First-principles data

| formula | method | remark | result |
|---|---|---|---|
| Fm-3m NbN(100)/P-42_1m AgYTe2(001) junction | r2SCAN+rVV10 | - | closest atomic contact across the interface 2.37 Å; dipole-induced potential shift at the interface -1.23 eV |
| Ni(001)/MgCO3(10−14) (calcite structure) interface | r2SCAN+rVV10 | this method failed a lab check: a work of adhesion's change between two substrates | work of separation 0.73 J/m²; work of adhesion (lesser of the work of separation and twice the metal surface energy) 0.73 J/m²; Young–Dupré contact angle 138 ° |
| InxAl1−xAs (x = 0.75)–InxGa1−xAs (x = 0.8125) heterointerface, (001) orientation, at the in-plane lattice constant of In0.8125Ga0.1875As | HSE06+SOC | - | ΔEc (second layer relative to the first layer) -0.302 eV; ΔEv (first layer relative to the second layer) -0.116 eV; calculated band gap of the first layer 0.814 eV; calculated band gap of the second layer 0.396 eV |
| monolayer h-BN supported on Pd(100) | r2SCAN+rVV10 with HSE06 band edges | - | n-type SBH 2.829 eV; p-type SBH 2.792 eV |